Simulation summary

r²SCAN predicts that Ba3InAlGe2 (space group Imm2) has a mean Bader basin volume V_Bader of Ba of 31.7 Å3, a mean Bader basin volume V_Bader of In of 33.8 Å3, a mean Bader basin volume V_Bader of Al of 20.5 Å3 and a mean Bader basin volume V_Bader of Ge of 42.0 Å3.
r²SCAN gives In2ZnMg6 (space group P42/mnm) a mean Bader basin volume V_Bader of Mg of 10.8 Å3, a mean Bader basin volume V_Bader of Zn of 31.6 Å3 and a mean Bader basin volume V_Bader of In of 48.4 Å3.
r²SCAN predicts that In8PtSc2 (space group P4/mmm) has a mean Bader basin volume V_Bader of Sc of 13.3 Å3, a mean Bader basin volume V_Bader of Pt of 24.5 Å3 and a mean Bader basin volume V_Bader of In of 24.5 Å3.
r²SCAN+U+rVV10 gives C2H18CoN2O12S2 (space group P-1) a mean Bader basin volume V_Bader of N of 12.6 Å3, a mean Bader basin volume V_Bader of H of 2.8 Å3, a mean Bader basin volume V_Bader of Co of 9.3 Å3, a mean Bader basin volume V_Bader of C of 7.8 Å3, a mean Bader basin volume V_Bader of S of 3.5 Å3 and a mean Bader basin volume V_Bader of O of 16.2 Å3.